Simulation summary

Compound	Symmetry	Theory	E$_f$ [eV per atom]
monoclinic AuGeSe$_3$	Pm	r2SCAN+rVV10	-0.17